formula	case	theory	remark	energy relative to the rutile phase [meV per formula unit]
anatase TiO2 with 2 Gd for Ti and 1 O vacancy in 12 formula units	lowest arrangement found, stress-free	HSE06 on r2SCAN+rVV10 geometries	the same calculation in r2SCAN+rVV10 missed its lab check; the rutile cell is partly reconstructed; the rutile cell can't hold a distortion that may lower it; the anatase cell is partly reconstructed; these methods wrongly put other TiO2 phases below rutile	-85.6
Zn/W co-substituted anatase TiO$_{2}$ with 1 Zn and 1 W on the Ti sublattice per 8 f.u.	minimum-energy configuration among those examined, at zero applied stress	DFT-LDA	the same calculation in r2SCAN+rVV10 missed its lab check; these methods wrongly put other TiO2 phases below rutile	-27.8
In-doped anatase TiO$_{2}$ with 2 In on the Ti sublattice and 2 H at interstitial sites per 8 f.u.	minimum-energy configuration among those examined, at zero applied stress	GGA-PBEsol	the same calculation in r2SCAN+rVV10 missed its lab check; these methods wrongly put other TiO2 phases below rutile	7.1
anatase TiO2 with 1 Y for Ti and 1 F for O in 16 formula units	lowest arrangement found, stress-free	DFT-LDA	the same calculation in r2SCAN+rVV10 missed its lab check; the rutile cell can't hold a distortion that may lower it; these methods wrongly put other TiO2 phases below rutile	-32.3
α-PbO$_{2}$-type polymorph of TiO$_{2}$ with 2 V-for-Ti and 2 N-for-O substitutions in 8 f.u.	minimum-energy configuration among those examined, at zero applied stress	DFT-LDA	the same calculation in r2SCAN+rVV10 missed its lab check; these methods wrongly put other TiO2 phases below rutile; the α-PbO2-type cell's phonons weren't tested	-18.3
anatase TiO2 with 1 Mg for Ti and 1 W for Ti in 8 formula units	lowest arrangement found, stress-free	GGA-PBEsol	the same calculation in r2SCAN+rVV10 missed its lab check; these methods wrongly put other TiO2 phases below rutile	-67.8
anatase polymorph of TiO$_{2}$ with substitution of 1 Ti by Be and 2 O by F in every 16 formula units	minimum-energy configuration among those examined, at zero applied stress	GGA-PBEsol	the same calculation in r2SCAN+rVV10 missed its lab check; the rutile cell is partly reconstructed; the rutile cell can't hold a distortion that may lower it; these methods wrongly put other TiO2 phases below rutile	-28.7
anatase TiO2 with 1 Sr for Ti and 1 O vacancy in 16 formula units	lowest arrangement found, stress-free	GGA-PBEsol	the same calculation in r2SCAN+rVV10 missed its lab check; the rutile cell is partly reconstructed; the rutile cell can't hold a distortion that may lower it; these methods wrongly put other TiO2 phases below rutile	-77.2
α-PbO2-type TiO2 with 1 Ba for Ti and 1 O vacancy in 16 formula units	lowest arrangement found, stress-free	GGA-PBEsol	the same calculation in r2SCAN+rVV10 missed its lab check; the rutile cell is partly reconstructed; the rutile cell can't hold a distortion that may lower it; the α-PbO2-type cell is partly reconstructed; these methods wrongly put other TiO2 phases below rutile; the α-PbO2-type cell's phonons weren't tested	-37.5
anatase TiO$_{2}$ with 3 Ti replaced by Ce in a supercell of 8 formula units	one special quasirandom structure, stress-free	GGA-PBEsol	the same calculation in r2SCAN+rVV10 missed its lab check; the anatase cell is probably only metastable; the anatase cell is partly reconstructed; functionals give different forms of the anatase cell; these methods wrongly put other TiO2 phases below rutile	-21.8
α-PbO$_{2}$ form of TiO$_{2}$ co-doped on the Ti sublattice with 2 In and 2 Ta per 8 formula units	minimum-energy configuration among those examined, at zero applied stress	r2SCAN+rVV10	this method missed its lab check; these methods wrongly put other TiO2 phases below rutile; the α-PbO2-type cell's phonons weren't tested	-100.7
brookite TiO2 with 1 Al for Ti and 1 V for Ti in 8 formula units	minimum-energy configuration among those examined, at zero applied stress	r2SCAN+rVV10	this method missed its lab check; these methods wrongly put other TiO2 phases below rutile; the brookite cell's phonons weren't tested	-4.4
anatase TiO$_{2}$ with 3 Ga_Ti + 1 Ga_i per 16 f.u.	minimum-energy configuration among those examined, at zero applied stress	DFT-LDA	the same calculation in r2SCAN+rVV10 missed its lab check; the rutile cell can't hold a distortion that may lower it; these methods wrongly put other TiO2 phases below rutile	20.1
anatase TiO$_{2}$ with 3 Ti replaced by Zr in a supercell of 8 formula units	one special quasirandom structure, stress-free	DFT-LDA	the same calculation in r2SCAN+rVV10 missed its lab check; these methods wrongly put other TiO2 phases below rutile	-45.2
α-PbO2-type TiO2 with 1 Ge for Ti in 8 formula units	stress-free	DFT-LDA	the same calculation in r2SCAN+rVV10 missed its lab check; these methods wrongly put other TiO2 phases below rutile; the α-PbO2-type cell's phonons weren't tested	-31.9
α-PbO2-type TiO2 with 2 Zn for Ti and 2 O vacancies in 8 formula units	minimum-energy configuration among those examined, at zero applied stress	r2SCAN+rVV10	this method missed its lab check; the rutile cell is probably only metastable; the α-PbO2-type cell is probably only metastable; the α-PbO2-type cell is partly reconstructed; these methods wrongly put other TiO2 phases below rutile; the α-PbO2-type cell's phonons weren't tested	-137.0